Simulation summary

## La2AlInO6 (space group R-3)
SCAN+rVV10 results
E_form: -3.3 eV atom⁻¹

## TiSn2S6 (space group C2/m)
vdW-DF2 results
E_form: -0.7 eV atom⁻¹

## Ti2FeIr2PdAl2 (space group P-4m2)
AM05 results
remark: doubtful: it includes the strain energy of another functional's geometry
E_form: -0.8 eV atom⁻¹

## PdGa2 (space group Fm-3m)
r²SCAN results
E_form: -0.4 eV atom⁻¹